Calculated properties

GGA-PBEsol gives the band of the Si-O stretch of OH bonded to Si (mixed with the bend of OH bonded to Si; motion of the slab's own bonds; the higher in wavenumber of 2 such; 3 modes per cell) at the reacting site before the step O-H* + HfCl4 → O-HfCl3* + HCl on Si0.5Ge0.5(100) with OH bonded to each dimer's Si and H bonded to its Ge, alternating from side to side along the dimer row (cell area 1.2 nm²) (remark: not checked against measurements; one random arrangement of the alloy; rough, from few k-points) an infrared band strength per cell, summed over the two in-plane axes of 280 km/mol.